Computed values

With harmonic transition-state theory on r²SCAN+rVV10//rev-vdW-DF2, we obtain for splitting of CCHC(O)CHC* into co-products CCHCO* and CHC* on the (211) face of rhodium (remark: the same calculation in rev-vdW-DF2 missed its lab check on barriers; the slab's lower magnetic state isn't used) a log10 of the forward rate constant in s⁻¹ at 200 °C of 8.2, a log10 of the forward rate constant in s⁻¹ at 300 °C of 9.1, a log10 of the forward rate constant in s⁻¹ at 400 °C of 9.7 and a log10(k_rev/s⁻¹) at 300 °C, per site at unit coverages of 0.9.
With r²SCAN-D4//ωB97X-D3(BJ), we obtain for the gas-phase ion-pair formation e⁻ + WCp(CO)2(NO) → WCp(CO)(NO)⁻ + CO⁺ + e⁻ (remark: not checked against measurements) a thermochemical threshold at 0 K of 15.12 eV.
With HSE06 (partly with r²SCAN force constants) + T-matrix and Boltzmann transport, we obtain for a Co-on-C substitution in 3C-SiC (charge state +1, off-site Co (interstitial–vacancy-like), free-carrier scattering neglected, defect concentration 1×10²⁰ cm⁻³) (remark: the same calculation in r2SCAN missed its lab check on dopants that give free carriers; from a small supercell, whose images affect the defect strongly; rough, as a distortion around the defect is nearly unstable) a mean rate of pure mass-difference scattering of phonons by defects at 2 THz of 0.20 ns⁻¹, a mean rate of pure mass-difference scattering of phonons by defects at 3 THz of 1.3 ns⁻¹, a mean rate of pure mass-difference scattering of phonons by defects at 4 THz of 5.5 ns⁻¹, a mean rate of pure mass-difference scattering of phonons by defects at 6 THz of 77 ns⁻¹, a mean rate of pure mass-difference scattering of phonons by defects at 8 THz of 120 ns⁻¹ and a mean rate of pure mass-difference scattering of phonons by defects at 12 THz of 48 ns⁻¹.
With RPBE, we obtain for interstitially dissolved C at the (114)[1-10] symmetric tilt boundary in C11b WSi2 (1 solute atom per 0.82 nm²) (remark: not checked against measurements) a segregation energy at the most stable site, relative to an interstitial site in bulk WSi2 (negative = favourable) of -2.64 eV.
With DFT-LDA, we obtain for Mn on the Ni site at the (110) twin boundary in MnP-type NiSi (boundary loaded with 1.47 solute atoms per nm²) (remark: the functionals differ on the solute's moment) a Mn solute magnetic moment of 0.00 μ_B.
With HSE, we obtain for a N interstitial in diamond cubic Si (charge 0, spin 1/2, about Cs symmetry, nucleus: N with 3 Si at 1.73 to 1.78 Å, part of the defect, 1.73 Å from the atom with the most spin) (remark: rough, as it's sensitive to the k-mesh) an a_iso(¹⁴N) of 5.27 MHz and a ¹⁴N dipolar HFCC A_dip (A∥ = A_iso + 2A_dip) of 1.10 MHz.
With CCSD(T)//ωB97X-D3(BJ), we obtain for the NH2⁺ + NiCl + 2e⁻ fragmentation channel of gas-phase NiCl(NH2) under electron impact (remark: not checked against measurements) a thermochemical threshold at 0 K of 14.41 eV.
With GGA-PBEsol, we obtain for Hf-vacancy-assisted migration of Hf-site W in HfO2 (Pca21) (path: the lowest for long-range travel along one line, charge -2) (remark: not checked against measurements) a migration barrier of 2.76 eV.
Calculations on polar orthorhombic (Pca21) HfO2 with Ti on 6.25% of the cation sites ((111) film, -3% biaxial strain, one Hf30Ti2O64 SQS) with r²SCAN (remark: not checked against measurements) yield a lattice constant a of 5.167 Å, a unit-cell parameter b of 4.958 Å and a c of 4.996 Å.
Calculations on N2H4 adsorbed on Mo(110) already carrying 8.0 O adatoms per square nanometre (1.12 nm² of surface per periodic cell) with r²SCAN+rVV10//rev-vdW-DF2 (remark: the same calculation in rev-vdW-DF2 missed its lab check on clean surfaces) yield an adsorption energy ΔE_ads (exothermic negative) of -1.87 eV and an adsorption energy penalty vs. the clean surface (positive = weaker binding) of 0.01 eV.
With optB88-vdW//r²SCAN+rVV10, we obtain for the reaction [C4H10N]* + MoO2Cl2 → Cl* + [C4H10N]MoO2Cl* at a full inhibitor layer of butylamine (bound by BuNH2 → C4H10N* + ½ H2; 5.6 per nm²) on clean (100)-oriented TiN surface (cell footprint 1.78 nm²) (remark: not checked against measurements) a ΔEr for forming the adsorbed products from the non-interacting reactants of -3.25 eV and a reaction energy between isolated reactants and isolated products of 0.45 eV.
With r²SCAN, we obtain for an O atom (bonded to 4 In; 3.32 Å from the defect) at an O vacancy (charge +2; the missing O was bonded to 3 In and 1 Zn; nearest metals In at 2.3 Å, Zn at 2.5 Å, In at 2.7 Å, In at 3.2 Å and In at 3.3 Å) in indium zinc oxide (amorphous, 1 In per 2 Zn) (remark: not checked against measurements; a learned potential made the glass; without the cell's charged background, about 0.2 eV higher per unit of positive charge; with the core hole its sign may differ) an initial-state O 1s core-level shift (CLS) from the mean O binding energy in the defect-free film of -0.03 eV and an O 1s binding energy shift in the initial-state approximation, relative to the same atom without the defect of 0.41 eV.
With r²SCAN, we obtain for near-interface V_N, Si3N4 on the polar faces of Al0.25Ga0.75N (Si3N4/Al0.25Ga0.75N interface #2 (N-polar, (000-1)), 1.8 Å on the amorphous Si3N4 side, bonded to 3 Si) (remark: one site in one model; the carrier is trapped on other atoms nearby; the same calculation in HSE06 missed its lab check) an effective correlation energy U_eff at charge state +1 of 1.30 eV and an effective correlation energy U_eff at charge state 0 of -1.31 eV.
Calculations on a PKA on the Al sublattice of Al2O3 (corundum structure, PKA coordinated by 6 O, 190-atom supercell, T = 0 K, recoil away from a neighbor about 3° off that bond axis, 14° from the direction to a bonded neighbor, 61° from the c axis, impact parameter 0.5 Å with the O atom 1.9 Å ahead, single trajectory at a PKA energy of 29.7 eV) with r²SCAN molecular dynamics yield a potential energy relative to the perfect crystal at 37.24 fs of 22.11 eV, a potential energy relative to the perfect crystal at 55.49 fs of 23.82 eV, a potential energy relative to the perfect crystal at 81.74 fs of 22.76 eV, a potential energy relative to the perfect crystal at 120.12 fs of 18.05 eV, a potential energy relative to the perfect crystal at 181.27 fs of 18.10 eV and a potential energy relative to the perfect crystal at 270.56 fs of 16.57 eV.
Calculations on ZrO2:(Ga,Ta) in the polar Pca2₁ phase, on 6.25% and 6.25% of cation sites respectively (zero stress, single Zr28Ga2Ta2O64 SQS, homogeneous polarization switching via the tetragonal phase) with r²SCAN+rVV10 yield a mean anion travel with respect to the cation sublattice of 0.518 Å and an average effective charge carried by an anion during switching of -1.97 e.
Calculations on BuSH adsorbed on bare C54-TiSi2(001) (associative (non-dissociative) adsorption at 0.64 nm⁻²) with rev-vdW-DF2 (remark: not checked against measurements; the thin slab distorts; the surface is metastable, as it has a lower form) yield an adsorbate binding energy Eb (more negative = stronger binding) of -1.39 eV.